Calculated properties

When an Ag$_{\mathrm{Al}}^{×}$ center in AlAgYLa [F$\bar{4}$3m, No. 216] (supercell of 32 atoms) is calculated with r2SCAN, the density of states within about 0.4 eV of the Fermi level is 0.804 states/eV per atom.

We ran r2SCAN on a B$_{\mathrm{i}}^{×}$ center in Cu$_{2}$Pt$_{7}$ [P$\bar{3}$1m, No. 162] (supercell of 27 atoms) and found that its density of states within about 0.4 eV of the Fermi level is 0.865 states/eV per atom.

We ran r2SCAN on a neutral Rh vacancy in Ca4RhPd3 [P4/mmm] (32-atom cell) and found that its density of states within about 0.4 eV of the Fermi level is 0.360 states/eV per atom.

When a Zr$_{\mathrm{Al}}$ center in AlCo$_{2}$Si$_{2}$ [P$\bar{3}$m1, No. 164] (1 in every 9 substituted) is calculated with PBEsol, the density of states within about 0.4 eV of the Fermi level is 0.319 states/eV per atom.

We ran PBEsol on a neutral Hf-on-Ti antisite in HfZr2TiN4 [I-4m2] (32-atom cell) and found that its density of states within about 0.4 eV of the Fermi level is 0.360 states/eV per atom.

When a Va$_{\mathrm{B}}^{×}$ center (site 2 of 2) in La$_{3}$B$_{4}$ [Immm, No. 71] (supercell of 35 atoms) is calculated with PBEsol, the density of states within about 0.4 eV of the Fermi level is 0.719 states/eV per atom.

We ran HSE06 on Pd substituting for Ni in Ni3In [P63/mmc] (1 in 18) (remark: doubtful: the cell isn't fully relaxed) and found that its density of states within about 0.4 eV of the Fermi level is 0.279 states/eV per atom, its spin polarisation near the Fermi level is -14.43 %, its net spin moment of the cell is 12.19 μB and its largest spin moment on one atom is 0.926 μB.

We ran AM05 on a neutral H interstitial in Hf2AlN MAX phase [P63/mmc] (32-atom cell) and found that its density of states within about 0.4 eV of the Fermi level is 0.335 states/eV per atom.

When V4MnAl [P4/mmm] is calculated with r2SCAN, the density of states within about 0.4 eV of the Fermi level is 1.075 states/eV per atom.

We ran r²SCAN+SOC on Y4Au3Al [Pmm2] and found that its density of states within about 0.4 eV of the Fermi level is 0.741 states/eV per atom.

We ran optB88-vdW on a Ti$_{\mathrm{Nb}}$ center in RuNbZrC [P$\bar{6}$m2, No. 187] (1 in every 8 substituted) and found that its density of states within about 0.4 eV of the Fermi level is 0.619 states/eV per atom.

We ran PBEsol on a neutral Co interstitial in rock-salt InN [Fm-3m] (32-atom cell) and found that its density of states within about 0.4 eV of the Fermi level is 0.221 states/eV per atom, its spin polarisation near the Fermi level is -55.41 %, its net spin moment of the cell is 1.065 μB and its largest spin moment on one atom is 0.793 μB.

When a Va$_{\mathrm{Ca}}^{×}$ center in Ag$_{2}$Mg$_{4}$Ca [P4$_{2}$/mnm, No. 136] (supercell of 28 atoms) is calculated with PBEsol, the density of states within about 0.4 eV of the Fermi level is 0.413 states/eV per atom.

We ran r2SCAN on a Va$_{\mathrm{C}}^{×}$ center in GeSi$_{4}$C [Imm2, No. 44] (supercell of 30 atoms) and found that its density of states within about 0.4 eV of the Fermi level is 0.164 states/eV per atom.

When an Au$_{\mathrm{Zn}}$ center in Sn$_{2}$ZnBa [C2/c, No. 15] (1 in every 8 substituted) is calculated with r²SCAN+D3(BJ), the density of states within about 0.4 eV of the Fermi level is 0.286 states/eV per atom.

We ran PBEsol on Ga$_{2}$Zn$_{3}$Sr [P6/mmm, No. 191] and found that its density of states within about 0.4 eV of the Fermi level is 0.344 states/eV per atom.